Formula, Space group, Case, Functional, Remark, Result
rutile modification of TiO₂, -, "(111) film strained 25% of the way to the lattice of RuO2, space group C2/m, the ideal rutile cell's axes a ≤ b, single domain at 0 K and fixed strain", DFT (LDA), the same calculation in r2SCAN+rVV10 missed its lab check; undoped rutile TiO2 comes out much too soft, lowest principal value of the static dielectric constant κ 140; intermediate principal static relative permittivity 274; largest principal component of the total (electronic + ionic) static dielectric tensor 345
Al on Ta's site in amorphous Ni50Ta50, -, mean over sites, PBEsol on r2SCAN geometries, not checked against measurements; a learned potential made the glass; only 2 sites gave a value, E_f of the substitutional defect relative to bulk Al and bulk Ta -0.79 eV
dissociation step *CH₂CCHCCH → *CH₂CCHC + *CH on the Al-terminated (001) facet of theta-phase CuAl₂, -, -, harmonic transition-state theory on rev-vdW-DF2, this method missed its lab check on barriers, "log10(k1/s⁻¹), forward step, T = 200 °C 2.0; log10(k1/s⁻¹), forward step, T = 300 °C 3.9; log10(k1/s⁻¹), forward step, T = 400 °C 5.3; log10 of the reactive sticking coefficient at 300 °C 0.0"
Pca2_1 Hf₀.₅Zr₀.₅O₂(001) ferroelectric capacitor with VN(110) top and bottom electrodes in short circuit, -, "8 cation planes thick, ordered alloy, rock-salt VN strained to fit the film, single domain, polarization counted from cubic fluorite", r2SCAN+rVV10, not checked against measurements; the electrode is strained by up to 6.4%; an electrode reconstructed; an interface reacted, out-of-plane internal field E_int in the film (positive if parallel to the polarization) -1.9 MV/cm
amorphous SiO2 with 4.1 OH per nm², -, "reaction O-H* + SiH(NMe2)3 → O-SiH(NMe2)2* + HNMe2 (SiH(NMe2)3 = tris(dimethylamino)silane) at a full inhibitor layer of (dimethylamino)trimethylsilane (bound by SiMe3(NMe2) + H* → SiC3H9* + C2H7N; 2.8 per nm²), 1.45 nm² cell", rev-vdW-DF2//r2SCAN+rVV10, not checked against measurements; one patch of a glass that a learned potential made; the slab has a lower form, "overall reaction energy, separated reactants to separated products 0.50 eV"
wurtzite GaN, P63mc, "Fe on Ga's site, charge 0, spin 5/2, about C3v symmetry, nucleus: Ga with 4 N at 1.94 to 1.95 Å, 3.19 Å from the atom with the most spin, mean of 6 alike", r2SCAN on HSE06 geometries, -, Voronoi spin population of the atom 0.011 electrons
"initially bare Si0.5Ge0.5(100), with buckled dimers (p(2×2)), after adsorbing 8.2 Br per nm²", -, "reaction 1/2 Br2(g) → Br(surface), 1.23 nm² cell", (RPA+rSE)@PBEsol//r2SCAN+rVV10, "r2SCAN+rVV10 missed its lab check on metals; a rebuilt layer, which a real surface needn't reach; one random arrangement of the alloy", average ΔE of reaction over the coverage range from zero to the present coverage -1.86 eV
an adlayer of atomic O on N-terminated ε-TaN(10-11), -, 1.12 nm² cell, rev-vdW-DF2, the surface itself rearranges; lies above a mixture of thinner and denser layers in rev-vdW-DF2, Φ(θ = 14.3 nm⁻²) 6.26 eV; layer-averaged Bader charge of the adsorbates at a surface density of 14.3 nm⁻² -1.03 e
thermal ALD of TiSi₂ on silicon-terminated TiSi₂(111) (C54 structure) with TiI₄ as the precursor followed by SiH₃N(CH₃)₂ as the co-reactant, -, "doses: 10 Pa for 2 s then 100 Pa for 10 s, with 5 s purges", a mean-field microkinetic model on RPBE//rev-vdW-DF2 (worse than guessing on published processes), "this model missed its lab check; some by-products' volatility is assumed; saturation is unsure, as dense layers rebuild the surface; no growth of TiSi2; that may be false, as this functional puts deposition too far uphill", net Si GPC at 200 °C 0.00 atoms/nm²; net Ti GPC at 200 °C 0.00 atoms/nm²; net Si GPC at 300 °C 0.00 atoms/nm²; net Ti GPC at 300 °C 0.00 atoms/nm²; net Si GPC at 400 °C 0.011 atoms/nm²; net Ti GPC at 400 °C 0.0054 atoms/nm²
Mo(111) with one Mo atom 2.5 Å below the surface replaced by Pt, -, -, rev-vdW-DF2, this method missed its lab check on pure metals, "substitutional formation energy E_form (Pt supplied by solid platinum, Mo removed to solid molybdenum) 0.50 eV; E_seg (vs. equivalent site 5.2 Å deep, negative when this site is preferred) 0.01 eV"
gaseous TaHCl3⁻, -, "triplet, anion of: trichlorohydridotantalum", PBE0-D3(BJ)//ωB97X-D3(BJ), "the singlet is spin-contaminated, so the true gap is probably about twice this", ΔE_elec(singlet − triplet) 0.30 eV
an isolated pair of neutral Na and Au atoms, -, "lowest electronic state found, the interaction energy over the bare nuclei's repulsion", scalar-relativistic r2SCAN, not checked against measurements, ratio of the interatomic potential to the unscreened nuclear Coulomb repulsion at 2 Å -0.000159; ratio of the interatomic potential to the unscreened nuclear Coulomb repulsion at 2.2 Å -0.000366